Calculated properties

| Compound | Symmetry | System | Method | Remark | Result |
|---|---|---|---|---|---|
| gas-phase reaction MoH2Cp2 + Si(NH2)4 → MoH2(NH2)Cp + Si(NH2)3(cyclo[CHCHCHCHCH]) | - | second reactant: a molecular model of an amino group; surface modeled: silicon nitride | transition-state theory with Eckart tunneling on r2SCAN-D4//ωB97X-D3(BJ) | not checked against measurements; another of the model's groups binds in the highest saddle, which may lie too low; a lower saddle may exist | log10 k$_{HPL}$ at 100 °C (k in cm³/molecule/s) -48.8; log10 k$_{HPL}$ at 200 °C (k in cm³/molecule/s) -41.9; log10 k$_{HPL}$ at 300 °C (k in cm³/molecule/s) -37.3; log10 k$_{HPL}$ at 400 °C (k in cm³/molecule/s) -34.1 |
| sinoite (disilicon dinitride oxide) | - | Al–P defect pair (Al$_\text{Si}$–P$_\text{Si}$), charge 0, atom: P with 1 O at 1.52 Å and 3 N at 1.65 Å, part of the defect | r2SCAN ΔSCF | such values missed their lab check, which had only other elements | P 2p core-level shift with respect to P_Si in the +1 charge state -0.91 eV; initial-state component of the P 2p XPS chemical shift, referenced to phosphorus substituting for silicon in the +1 charge state -0.96 eV; final-state contribution to the P 2p core-level shift relative to P on the Si site in charge state +1 0.05 eV |
| gas-phase ion-pair formation e⁻ + Co(CO)2(NO)(py) → Co(CO)(NO)(py)⁻ + CO⁺ + e⁻ | - | py: pyridine | B2GP-PLYP-D3(BJ)//ωB97X-D3(BJ) | not checked against measurements; the double hybrid and the other functionals disagree | thermochemical reaction threshold ΔE(0 K) 15.33 eV |
| hafnon (hafnium silicate) | - | Ti on the Hf site (Ti$_\text{Hf}$), charge -2, spin 1, about Cs symmetry, nucleus: Ti with 8 O at 2.12 to 2.71 Å, part of the defect and with the most spin | hybrid DFT (HSE06) | transition-metal guests' couplings missed their lab check; the orbital term is left out, and may be large | ⁴⁷Ti anisotropic hyperfine coupling b (A∥ = a + 2b) -4.75 MHz |
| amorphous Ga-Zn oxide (Ga:Zn = 1:2) | - | O atom (bonded to 1 Ga and 3 Zn; 3.99 Å from the defect) (the higher in coupling of 2 such) at an O vacancy (charge +2; the missing O was bonded to 2 Ga and 1 Zn; nearest metals Zn at 2.8 Å, Ga at 2.9 Å, Ga at 3.0 Å, Zn at 3.0 Å and Ga at 3.3 Å) | DFT (r2SCAN) | such values missed their lab check; a learned potential made the glass; includes a lasting rearrangement of the glass | ¹⁷O C_Q 3.02 MHz; EFG asymmetry parameter η 0.34 |
| Hf$_{0.5}$Zr$_{0.5}$O$_2$ (polar orthorhombic Pca2₁) doped with Mg on 6.25% of the cation sublattice and charge-balanced by vacancies on 3.12% of O sites | - | (111) thin film, in-plane biaxial strain -2%, one Hf$_{15}$Zr$_{15}$Mg$_2$O$_{62}$ quasirandom supercell, homogeneous ferroelectric switching along the Pbcm path in which O²⁻ penetrates the cation planes | HSE06 on r2SCAN+rVV10 geometries | - | theoretical bandgap (at the transition state) 4.98 eV |
| beta-gallium oxide | C2/m | Zn–Zn defect pair (Zn$_\text{Ga}$–Zn$_\text{Ga}$), charge -1, spin 1/2, on the Ga site with 4 O at a mean 1.84 Å and the Ga site with 4 O at a mean 1.84 Å, about Cs symmetry, nucleus: O with 1 Ga at 1.97 Å and 2 Zn at 1.99 Å, with the most spin | PBEsol on HSE06 geometries | - | a$_{iso}$(¹⁷O) -32.5 MHz; A$_{dip}$(¹⁷O) (A∥ = A$_{iso}$ + 2A_dip) -91.5 MHz; ¹⁷O C$_Q$ -7.13 MHz; N↑ − N↓ in the atom's Voronoi cell 0.604 electrons |
| H–Ge(111) (one Ge–H bond per surface Ge) | - | those unreacted Ge-H bonds that were held in place (8 per cell) around the step Ge-H* + HfCl4 → Ge-HfCl3* + HCl, simulation cell of 1.2 nm² | finite-field PBEsol | not checked against measurements; each bond is taken as a local mode | summed IR stretch intensity (before the step, E ⊥ surface) 187 km/mol |
| gaseous Nb(OEt)2 | - | name: diethoxoniobium | G0W0@ωB97X-D3(BJ)//ωB97X-D3(BJ) | not checked against measurements | binding energy of occupied level 13 counted down from the HOMO, degenerate levels counted once 20.0 eV; binding energy of occupied level 14 counted down from the HOMO, degenerate levels counted once 20.4 eV; binding energy of occupied level 15 counted down from the HOMO, degenerate levels counted once 23.8 eV; binding energy of occupied level 16 counted down from the HOMO, degenerate levels counted once 29.6 eV; binding energy of occupied level 17 counted down from the HOMO, degenerate levels counted once 30.2 eV; binding energy of occupied level 18 counted down from the HOMO, degenerate levels counted once 38.4 eV |
| the aqueous oxidation of the Si-Si bond of SiH(SiH3)2-SiH3 (a cluster model of silicon) by HO2⁻ | - | no further explicit waters, etchant at 1 mol/L, multistep oxidation | ωB97M-V/C-PCM//B3LYP-D4 | this method missed its lab check; no saddle was found, so a constrained structure stands in for it; in ωB97M-V/SMD it lies below a neighboring minimum, so is no barrier from that side; with so few waters the separated reactants lie too high, so the etchant seems too reactive | relative Gibbs energy of TS1 (Si-O formation, 25 °C, separated reactants taken as zero) -2.2 kJ/mol |
| bixbyite indium oxide | Ia$\bar{3}$ | Rh on the In site (Rh$_\text{In}$), charge +2, spin 1, on the In site with 6 O at a mean 2.18 Å, about Ci symmetry, nucleus: In with 6 O at 2.10 to 2.27 Å, 3.87 Å from the atom with the most spin, mean of 2 alike | hybrid DFT (HSE06) | - | quadrupolar coupling constant C$_Q$ of ¹¹⁵In -159 MHz; EFG asymmetry parameter η 0.46; N↑ − N↓ in the atom's Voronoi cell 0.000 electrons; integrated s spin density inside the atomic PAW sphere -0.002 electrons; p-orbital spin population in the atom's PAW sphere -0.001 electrons; integrated d spin density inside the atomic PAW sphere 0.002 electrons |
| diamond cubic Si | Fd-3m | Al on Si's site next to Se on Si's site, net spin 0 μB at charge +1 and 1 μB at charge 0 | r2SCAN + one-dimensional multiphonon theory with HSE06 coupling | from an extrapolated curve; other routes probably dominate; such values missed their lab check badly, and real capture can be far faster | σ$_n$(T = 300 K) for direct multiphonon capture of an electron at a defect of charge +1 1.4e-14 cm² |
| thermal Ir ALD on Ir(100) using CpIr(CO)2 followed by H$_2$ | - | doses: 10 Pa for 2 s then 100 Pa for 10 s, with 5 s purges | a mean-field microkinetic model on rev-vdW-DF2 (worse than guessing on published processes) | this model missed its lab check; the precursor already loosens a ligand as it lands; the model has no sink for the precursor's carbon, so any that stays limits growth; no sign that the precursor is stable; the precursor may go on decomposing, so the real window may end far lower; the film may be impure | ALD window upper limit (scan range 50–400 °C) 400 °C |
| Si diffusion along the Σ9 (114)[1$\bar{1}$0] STGB in fcc Rh | - | - | DFT-PBEsol | the same calculation in r2SCAN missed its lab check | segregation energy referenced to the solute's lowest-energy site in bulk Rh (negative values favor segregation) -0.42 eV |
| near-interface O_3≡Si• defect in the nitrided SiO$_2$/Si-strained Si$_{0.75}$Ge$_{0.25}$(110) stack | - | 6.1 Å into the amorphous SiO2 from interface 1, total charge 0, reaction: Si• + HF → Si-F + H | hybrid DFT (HSE06) | one path at one site in one model; the released atom ends up bonded, not free; not checked against measurements | transition-state energy, E$_{TS}$, with the bare neutral dangling bond and HF in the gas phase as the energy zero 0.79 eV; energy of the reaction-path end point relative to the neutral dangling bond and HF at infinite separation -1.83 eV |
| the reaction cyclo[CH2CH2CH2CH2CH2CH2]* → cyclo[CH2CH2CH2CH2CH2CH]* + H* on Al/Ru-terminated RuAl(110) | - | - | harmonic transition-state theory on rev-vdW-DF2 | this method missed its lab check on barriers | log10 of the forward rate constant in s⁻¹ at 200 °C 6.6; log10 of the forward rate constant in s⁻¹ at 300 °C 7.7; log10 of the forward rate constant in s⁻¹ at 400 °C 8.5; log10 of the reverse reaction rate per site in s⁻¹ at unit coverages and 300 °C 7.9; base-10 logarithm of the reactive sticking coefficient at 300 °C -1.4 |
| gaseous HfHF | - | name: fluorohydridohafnium | binary-encounter-Bethe (BEB) theory on G0W0 levels//ωB97X-D3(BJ) | not checked against measurements; spin-contaminated | total ionization cross section at an incident electron energy of 8 eV 0.254 Å²; total ionization cross section at an incident electron energy of 10 eV 0.990 Å²; total ionization cross section at an incident electron energy of 12 eV 1.69 Å²; total ionization cross section at an incident electron energy of 15 eV 2.77 Å²; total ionization cross section at an incident electron energy of 20 eV 4.34 Å²; total ionization cross section at an incident electron energy of 30 eV 6.04 Å² |
| Si$_{0.5}$Ge$_{0.5}$(100), with OH on each dimer's Si and H on its Ge, on alternate sides of the row | - | reaction O-H* + Ti(NMe2)4 → O-Ti(NMe2)3* + HNMe2 (first ligand exchange), surface supercell of 1.22 nm² | r2SCAN+rVV10 | one random arrangement of the alloy | d_Ti-O (new bond, final state) 1.87 angstrom |
| reaction Cu(hfac)(cod)* → Cu(CF3C(O)CC(CF3)O)(cod)* + H* on Al-terminated θ-CuAl2(001) precovered with 15.9 Al per nm² | - | 1.83 nm² cell, cod: 1,5-cyclooctadiene, hfac: hexafluoroacetylacetonate | harmonic transition-state theory on rev-vdW-DF2 | this method missed its lab check on clean surfaces' barriers; the surface itself rearranges; may be too fast, as any rise to the separated fragments isn't counted | log10 of the forward rate constant in s⁻¹ at 200 °C -10.7; log10 of the forward rate constant in s⁻¹ at 300 °C -6.6; log10 of the forward rate constant in s⁻¹ at 400 °C -3.7; base-10 logarithm of the reactive sticking coefficient at 300 °C -0.4 |
| indium zinc oxide (amorphous, 2 In per 1 Zn) | - | O atom (bonded to 2 In and 1 Zn; to 2 In and 2 Zn without the defect; 3.06 Å from the defect) at an O vacancy holding one H (charge +1; as H on metal; the missing O was bonded to 3 In and 1 Zn; nearest metals In at 1.9 Å, In at 2.3 Å, In at 2.3 Å, Zn at 2.7 Å and In at 3.3 Å) | DFT (r2SCAN) | not checked against measurements; a learned potential made the glass; without the cell's charged background, about 0.2 eV higher per unit of positive charge; with the core hole its sign may differ | initial-state chemical shift of the O 1s binding energy from its mean in the defect-free film -0.37 eV; initial-state contribution to the O 1s binding energy shift, referenced to the same atom with no defect present -0.29 eV |
| aqueous-phase scission of the tin–oxygen bond in Sn(OH)$_3$-OSn(OH)$_3$ (a molecular model for SnO$_2$) by the F⁻ ion | - | with 4 extra explicit water molecules and 1 M etchant, route where the new group first attaches to the metal | ωB97M-V/SMD//B3LYP-D4 | this method missed its lab check; the metal has fewer neighbors than in many solids, so may react far more easily than its film; the metal may hold too few waters; ωB97M-V's barriers on metals are below measured ones; forms with a further bridge, which can be much lower, were left out | ΔE‡_elec(gas) contribution to ΔG‡ (25 °C) 47.4 kJ/mol; implicit solvation term in ΔG‡ (25 °C) 5.6 kJ/mol; zero-point correction to the Gibbs free energy barrier at 25 °C 0.7 kJ/mol; ΔH‡_thermal (25 °C, excl. ZPE) -2.4 kJ/mol; −TΔS contribution to ΔG‡ at 25 °C 4.5 kJ/mol |
| (001) silicon with a nitrided SiO$_2$ dielectric | - | regular Si-Si bond with added N (charge -1; 1.0 Å into the Si from the interface; nearest its centre are N at 0.5 Å, Si at 1.6 Å and Si at 1.6 Å) in a stack | PBEsol on HSE06 geometries | atoms' shifts narrowly missed their lab check; one small model of the interface | initial-state ΔBE(Si 2p) due to the defect (single atom, lower ΔBE of 2 site types 1.6 Å from defect center) -0.85 eV; initial-state Si 2p core-level shift (CLS) in binding energy due to the defect for a single atom at 1.6 Å from its centre (higher in value of 2 inequivalent sites there) -0.48 eV; Si 2p ΔBE due to the defect (initial state, single atom, r = 2.4 Å from the defect centre) -0.58 eV; N 1s ΔBE due to the defect (initial state, single atom, r = 2.6 Å from the defect centre) -1.41 eV; O 1s ΔBE due to the defect (initial state, single atom, r = 2.8 Å from the defect centre) -0.55 eV; initial-state ΔBE(Si 2p) due to the defect (single atom, lower ΔBE of 2 site types 3.0 Å from defect center) -0.58 eV |
| gaseous TeOF2 | - | name: difluorooxotellurium | binary-encounter-Bethe (BEB) theory on G0W0 levels//ωB97X-D3(BJ) | not checked against measurements | Maxwellian electron-impact ionization rate coefficient at T$_e$ = 2 eV 7e-17 m³/s; Maxwellian electron-impact ionization rate coefficient at T$_e$ = 3 eV 7.8e-16 m³/s; Maxwellian electron-impact ionization rate coefficient at T$_e$ = 5 eV 6.5e-15 m³/s; Maxwellian electron-impact ionization rate coefficient at T$_e$ = 10 eV 4.1e-14 m³/s |
| hydroxyl-covered anatase TiO$_2$(001) with a terminal OH density of 4.7 × 10¹⁴ cm⁻² | - | F atom (bonded to B; one of 3 alike) of intact adsorbed BF3, surface coverage 0.78 nm⁻² | PBEsol ΔSCF on r2SCAN+rVV10 geometries | its lab check passed, but had no case like this; the real surface's full reconstruction is left out | F 1s core ionization energy (relative to the vacuum level of the surface with no adsorbate, calibrated using one experimental peak) 691.07 eV |
| rutile GeO2 | P42/mnm | Sb on Ge's site next to a vacancy of Ge, charge -3, atom: O with 2 Ge at 1.75 to 1.76 Å, 2.0 Å from the defect | PBEsol ΔSCF on r2SCAN geometries | such values missed their lab check | O 1s core-level binding energy shift from the defect-free crystal -2.53 eV |
| the aqueous equilibrium [Co(C2H8N2)2(H2O)2]²⁺ + C2H8N2 ⇌ [Co(C2H8N2)3]²⁺ + 2 H2O | - | ligand, in any protonation state: ethylenediamine | r2SCAN-D4/SMD//B3LYP-D4 with 12 explicit outer waters | the same calculation in ωB97M-V/SMD missed its lab check; the method's mean absolute error on like measurements is 2.9 log units; a structure keeps a stray imaginary mode | base-10 logarithm of the binding constant K at 25 °C 2.9 |
| amorphous In-Ga-Zn oxide (In:Ga:Zn = 3:2:1) | - | O atom (bonded to 2 Ga and 1 Zn; 3.52 Å from the defect) at interstitial H (charge +1; as a hydroxyl; nearest metals Ga at 2.4 Å, Zn at 2.5 Å, Ga at 2.8 Å, Zn at 2.9 Å and Ga at 3.1 Å) | LAK on r2SCAN geometries | such values missed their lab check; a learned potential made the glass | ¹⁷O C_Q 5.37 MHz |
| initially bare monoclinic HfO2(-111), after adding 10.7 HF per nm² | - | one impact of a neutral 25 eV Ar atom, normal incidence, impact line 1.26 Å from a H atom 0.3 Å below the top and 1.79 Å from a F atom 0.2 Å below the top, slab at 0 K | RPBE on r2SCAN geometries | not checked against measurements; a longer run might end differently; one trajectory, not a mean | ΔE from the pre-impact slab and free projectile to the relaxed slab and everything that left it, at rest 2.10 eV |
| conversion of Al(N(CH$_3$)$_2$)2 and Ti(CH$_3$)Cl$_3$ into Al(N(CH$_3$)$_2$)2Cl and Ti(CH$_3$)Cl$_2$ (all adsorbed) on the aluminum-terminated (110) face of Al$_3$Ti | - | - | harmonic transition-state theory on r2SCAN+rVV10//rev-vdW-DF2 | the same calculation in rev-vdW-DF2 missed its lab check on barriers; may include the slab's own magnetism | log10 of the reverse reaction rate per site in s⁻¹ at unit coverages and 300 °C 5.8 |
| gaseous Sn(dmae)2⁻ | - | doublet, rearranged, anion of: bis(2-dimethylaminoethoxo)tin | ωB97X-D3(BJ) | the ion is at best metastable | zero-point energy E$_{ZP}$ 7.812 eV |
| amorphous InGaZnO4 of low density (4.75 g/cm³) | - | O atom (neighbours Zn at 1.89 Å (which has 3 O), Zn at 1.96 Å (4 O), Zn at 2.00 Å (4 O), Zn at 2.04 Å (4 O); 2.74 Å from the defect) at an O vacancy (charge +2; the missing O was bonded to 1 In and 3 Zn; nearest metals Zn at 2.0 Å, Zn at 2.5 Å, In at 2.5 Å, Zn at 2.9 Å and Zn at 3.2 Å), 1 eV broadening, energy scale calibrated to ZnO's measured peak | LAK with a full core hole on r2SCAN geometries | such values missed their lab check; a learned potential made the glass | leading-edge position of the O K-edge XAS at σ$_{abs}$ = 0.25 Mb 531.71 eV; center of mass of the O K-edge XAS spectrum between 528 and 548 eV 538.64 eV; 1st peak energy in O K-XANES (of 3 peaks) 534.1 eV; energy of the 2nd of 3 peaks in the O K-edge XANES 536.8 eV; E$_{peak}$ (O K-edge absorption, peak 3 of 3) 545.0 eV |
| fluorinated (110)-oriented rutile SnO$_2$ with a surface fluorine concentration of 9.3 atoms nm⁻² | - | ligand transfer F* + AlCl(CH3)2 → Cl* + AlF(CH3)2, which hands Cl to a top Sn atom (originally bonded to 5 O and 1 F), cell area 1.29 nm² | RPBE//r2SCAN+rVV10 | r2SCAN+rVV10 missed its lab check on barriers; a barrierless path may exist; a higher saddle may lie on the way; a lower path may exist; its electronic state is in doubt; other bonds change too; sensitive to the slab's thickness; the path was followed in a higher electronic state; the saddle covers only part of the step | maximum energy climb along the path through desorption, from any state to a later one 1.92 eV |